First-principles data

Task: estimate the r²SCAN result for Ir2 Ni3 Rh2 (C2/m).
Answer: nearest neighbours (Ni–Ir) 2.57 Å and nearest neighbours (Ni–Rh) 2.59 Å

Task: estimate the r²SCAN result for LaPdZn2Si (Imm2).
Answer: nearest neighbours (Zn–Si) 2.45 Å, nearest neighbours (Pd–Si) 2.47 Å and nearest neighbours (La–Pd) 3.22 Å

Q: What does r2SCAN+rVV10 give for cubic K3Sb?
A: The nearest neighbours (K–K) is 3.63 Å and the nearest neighbours (K–Sb) is 3.63 Å.

Q: What does r2SCAN+U+rVV10 give for Cl9 Cs3 Li1 V2 (C2/m)?
A: The nearest neighbours (V–Cl) is 2.39 Å, the nearest neighbours (Li–Cl) is 2.60 Å and the nearest neighbours (Cs–Cl) is 3.52 Å.

Q: What does r2SCAN+rVV10 give for Ac1 Br1 Cl1 F1 (R3m)?
A: The nearest neighbours (Ac–F) is 2.51 Å, the nearest neighbours (Ac–Cl) is 3.05 Å and the nearest neighbours (Br–F) is 3.22 Å.

Task: estimate the r2SCAN+rVV10 result for C16H20N10O8Zn (P-1).
Answer: nearest neighbours (Zn–O) 2.08 Å

Task: estimate the r²SCAN result for Cd3 Ga2 Hg1 Y3 (P-62m).
Answer: nearest neighbours (Cd–Ga) 2.76 Å, nearest neighbours (Hg–Cd) 2.90 Å and nearest neighbours (Y–Hg) 3.09 Å

Task: estimate the r2SCAN+rVV10 result for As4 Ce2 Pu1 Sr1 (P2/m).
Answer: nearest neighbours (Ce–As) 2.92 Å, nearest neighbours (Pu–As) 3.00 Å and nearest neighbours (Sr–As) 3.12 Å